DFT results

When gaseous SiH(NHMe2) (name: (dimethylamine)hydridosilicon) is calculated with ωB97M-V//ωB97X-D3(BJ) (remark: not checked against measurements), the adiabatic IE is 5.89 eV.
When gaseous CH3CH2CH(CH3)N is calculated with ωB97M-V//ωB97X-D3(BJ) (remark: not checked against measurements), the IE_ad (rearranged cation structure) is 6.18 eV.
We ran ωB97M-V//ωB97X-D3(BJ) on gaseous SiH3(CF3) (name: (trifluoromethyl)silane) (remark: not checked against measurements; the ion is at best metastable) and found that its adiabatic IE is 10.82 eV and its negative-ion vertical detachment energy is 1.31 eV.
We ran r2SCAN-D4//ωB97X-D3(BJ) on gaseous HiPr-amd (name: N,N'-diisopropylacetamidine) and found that its adiabatic IE is 7.35 eV.
We ran ωB97M-V//ωB97X-D3(BJ) on gaseous GaMe2I (name: iododimethylgallium) (remark: not checked against measurements) and found that its adiabatic IE is 8.68 eV and its adiabatic electron affinity is 0.64 eV.
We ran r2SCAN-D4//ωB97X-D3(BJ) on gaseous SiOCl (name: chlorooxosilicon) and found that its adiabatic IE is 9.43 eV.
When gaseous NiO(OH) (name: hydroxooxonickel) is calculated with ωB97M-V//ωB97X-D3(BJ) (remark: not checked against measurements; a ground state's spin is unsure), the adiabatic IE is 10.66 eV.
We ran B2GP-PLYP-D3(BJ)//ωB97X-D3(BJ) on gaseous TaF4(NHtBu) (name: (tert-butylamido)tetrafluorotantalum) (remark: not checked against measurements; the ion is at best metastable) and found that its adiabatic IE is 9.15 eV.
We ran ωB97M-V//ωB97X-D3(BJ) on gaseous Ge(SiMe3)Cl2 (name: dichloro(trimethylsilyl)germanium) (remark: not checked against measurements) and found that its adiabatic IE is 6.90 eV.
When gaseous PtI4 (name: platinum tetraiodide) is calculated with PBE0-D3(BJ)//ωB97X-D3(BJ) (remark: not checked against measurements), the IE_ad (rearranged cation structure) is 8.27 eV and the adiabatic electron affinity is 4.21 eV.
When gaseous MnCl2 (name: manganese dichloride) is calculated with ωB97M-V//ωB97X-D3(BJ) (remark: not checked against measurements), the adiabatic IE is 10.76 eV, the vertical electron affinity is 1.59 eV, the adiabatic electron affinity is 1.62 eV and the negative-ion vertical detachment energy is 1.64 eV.
When gaseous Co(CO)(SMe2) (name: carbonyl(dimethyl sulfide)cobalt) is calculated with ωB97M-V//ωB97X-D3(BJ) (remark: not checked against measurements), the adiabatic IE is 5.63 eV.
We ran CCSD(T)//ωB97X-D3(BJ) on gaseous CFBr2 (name: dibromofluoromethyl radical) and found that its adiabatic IE is 8.01 eV.
We ran B2GP-PLYP-D3(BJ)//ωB97X-D3(BJ) on gaseous Fe(CO)3(N2) (name: tricarbonyl(dinitrogen)iron) (remark: not checked against measurements; spin-contaminated; a ground state's spin is unsure) and found that its adiabatic IE is 6.93 eV.
We ran B2GP-PLYP-D3(BJ)//ωB97X-D3(BJ) on gaseous ZrFCl2 (name: dichlorofluorozirconium) (remark: not checked against measurements) and found that its adiabatic IE is 7.89 eV and its vertical electron affinity is 1.19 eV.
We ran r2SCAN-D4//ωB97X-D3(BJ) on gaseous CClBr2 (name: dibromochloromethyl radical) and found that its adiabatic IE is 7.87 eV.